r2SCAN+rVV10 predicts that AgScUSe4 in Imma has a calculated band gap E_g of 0.5 eV. HSE06 hybrid DFT predicts that Tl3UNp2S6 in #12 has a calculated band gap E_g of 1.1 eV. HSE06 hybrid DFT predicts that CaHBr2 in #12 has a calculated band gap E_g of 6.1 eV. HSE06 hybrid DFT gives CuAu6Sb in #123 a calculated band gap E_g of 0.0 eV.